First-principles data

Compound	Symmetry	System	Functional	Remark	Result
gas-phase reaction TeMePh → TeMe + Ph	-	-	a collision-limit estimate on PBE0-D3(BJ)	not checked against measurements; spin-orbit coupling is treated only roughly	upper-limit estimate of log10(k∞ / s⁻¹) at T = 200 °C -10.3; upper-limit estimate of log10(k∞ / s⁻¹) at T = 300 °C -5.3; upper-limit estimate of log10(k∞ / s⁻¹) at T = 400 °C -1.8
bare amorphous InGaZnO4	-	surface Zn atom (bonded to 3 O, and to Cl of the adsorbate; 1.7 Å below the adsorbate-free surface's top heavy atom) beside intact adsorbed InCl3, coverage 0.86 per nm²	r2SCAN on r2SCAN+rVV10 geometries	one small patch, and a learned potential made the glass	Bader charge on Zn in the ground state 1.25 e; Bader atomic charge q(Zn) in the core-hole final state, hole charge counted 1.83 e
the reactant complex of the gas-phase ligand exchange GaF3 + Si2H6 → GaHF2 + SiH3SiH2F	-	singlet	r2SCAN-D4//ωB97X-D3(BJ)	not checked against measurements	enthalpy relative to the separated reactants at 298 K -45.0 kJ mol⁻¹
BN	P63/mmc	layered hexagonal structure, in tension along [0001], other stresses relaxed	rev-vdW-DF2	the same calculation in r2SCAN+rVV10 missed its lab check	tensile σ_ideal (first true-stress peak) 2.07 GPa
alpha-alumina	-	Au(i), charge +1, atom: O with 3 Al at 1.77 to 1.87 Å, 1 Au at 2.03 Å and 1 O at 2.29 Å, 2.0 Å from the defect	HSE06 ΔSCF on r2SCAN geometries	such values missed their lab check	O 1s core-electron binding energy shift (ΔCEBE) relative to the pristine lattice -0.40 eV
TaN	P-6m2	(0001) surface, WC-type structure, 17.3 Å slab, with a stepped cut in a cell of 2.94 × 5.09 Å, for the Ta atom 1.04 Å below the outermost atom	r2SCAN	r2SCAN probably overstates the clean faces' magnetism	QTAIM atomic charge 1.57 e; d_min(Ta-N) 2.033 Å
bare (-111) surface of monoclinic HfO2	-	band of the rock of CH3 bonded to N (mixed with the antisymmetric N-C stretch of CH3 bonded to N; skeletal bend at Hf bonded to N and six O; the 3rd highest in wavenumber of 3 such; one mode per cell) at the reacting site after the step SiMe3(NMe2) → SiMe3* + NMe2*, 1.3 nm² cell	PBEsol	such values missed their lab check in r2SCAN+rVV10; the product may have lower forms	wave number (harmonic) 1009 cm⁻¹
an O vacancy near the interface of SiO2 on Si(001) (model 2)	-	1.4 Å into the Si from interface 1, total charge 0, reaction: Si-Si + H2 → Si-H + H-Si	r2SCAN	one path at one site in one model; may include a change elsewhere in the stack; not checked against measurements	reverse reaction barrier 1.79 eV
adsorbate-free Cu (111) facet	-	surface Cu atom (bonded to 9 Cu, and to Al of the adsorbate; level with the adsorbate-free surface's top heavy atom) beside reacted AlH3(NMe3) (split into C3H11AlN (on Cu) and H (on Cu)), coverage 1.14 per nm²	r2SCAN ΔSCF on r2SCAN+rVV10 geometries	its lab check passed, but had no case like this; other products may be lower	BE(Cu 2p3/2) relative to the Fermi edge with single-line experimental calibration 932.82 eV; binding energy offset of the copper 2p3/2 photoemission peak from the substrate's own peak 0.02 eV; ΔBE_initial(Cu 2p3/2) vs. substrate peak -0.01 eV; screening component of the substrate-referenced copper 2p3/2 binding-energy shift 0.03 eV
BH3* → BH2* + H* on Mo(110) precovered with 5.3 Cl/nm²	-	1.12 nm² cell	rev-vdW-DF2	-	breaking B-H bond distance at the TS 1.80 Å; magnitude of the imaginary vibrational wavenumber at the saddle point, slab kept rigid 628 cm⁻¹; net adsorbate charge at the transition state from Bader analysis -0.84 e; zero-point energy contribution to the forward activation barrier -0.08 eV
ion-pair production in the gas phase (e + IrI(CO) → CO⁺ + IrI⁻ + e)	-	-	CCSD(T)//ωB97X-D3(BJ)	not checked against measurements; a ground state's spin is unsure	thermodynamic energy threshold E_thr at 0 K 14.30 eV
gaseous SnCl3(NMe3)	-	name: trichloro(trimethylamine)tin	ωB97M-V//ωB97X-D3(BJ)	not checked against measurements	adiabatic EA with the anion optimized to a complex of weakly interacting fragments 3.33 eV
aqueous conversion of [Ga(C2H5O7P2)(OH)(H2O)2]⁻ (trigonal bipyramidal, singlet, ligand bound by 2 phosphoryl O, protonated at alcohol O and phosphoryl O) to [Ga(C2H6O7P2)(OH)2]⁻ (tetrahedral, singlet, ligand bound by 2 phosphoryl O, protonated at alcohol O and phosphoryl O ×2)	-	balanced by liquid water; ligand, in any protonation state: 1-hydroxyethane-1,1-diphosphonate	LC-ωPBE-D3(BJ)/SMD//B3LYP-D4 with no outer waters	not checked against measurements	standard Gibbs free energy change at 25 °C -6.5 kJ mol⁻¹
MeOH adsorbed on α-cristobalite SiO2(101) with 4.9 Si-CH3 per nm²	-	coverage 0.61 per nm², intact	ωB97M-V//r2SCAN+rVV10	not checked against measurements	ΔE_ads (negative means binding) -0.40 eV
gaseous In(CH2tBu)Cl2	-	name: dichloro(neopentyl)indium	PBE0-D3(BJ)//ωB97X-D3(BJ)	not checked against measurements; the ion is at best metastable	adiabatic ionization energy 9.00 eV
(110)-oriented SrTiO3/BaTiO3 perovskite superlattice	-	1 and 3 cation planes in turn, stress-free, space group Pm, pseudocubic axes a ≤ b	PBEsol	not checked against measurements; omits the quantum motion that keeps real SrTiO3 non-polar	mean Ti polar displacement ⟨ua⟩ 0.096 Å; mean polar displacement Δ_Ti along b 0.096 Å; average polar displacement of Ti along c 0.078 Å